Computed values

According to r²SCAN ΔSCF on r²SCAN+rVV10 geometries, a surface Zn atom (bonded to 4 O; 1.3 Å below the adsorbate-free surface's top heavy atom; Zn-O 1.95 to 2.03 Å) beside the adsorbed product of the step OH* + AcOH → OAc* + H2O on hydroxylated wurtzite ZnO(0001) with a bridging OH density of 5.6 × 10¹⁴ cm⁻² (surface coverage 0.92 nm⁻²) (remark: the slab has an unscreened polarization field; the slab's own field lowers the top's lines by roughly 0.2 eV against the substrate's; its calibration, in a metal, may not carry over; the product may have lower forms) has a Zn 2p3/2 core ionization energy (relative to the vacuum level of the surface with no adsorbate, calibrated using one experimental peak) of 1024.34 eV.